formula  case  method  remark  transition level above valence band of 4H-SiC (+1/-1) [eV]  transition level above valence band of 4H-SiC (-1/-2) [eV]
Ti on Si's site with added H near the interface of nitrided SiO2 on the polar faces of 4H-SiC  d = 3.1 Å into 4H-SiC, interface 1, 4H-SiC (0001) (Si face)/nitrided SiO2  HSE06  one site in one model; its depth differs with its charge; not checked against measurements  1.46  3.03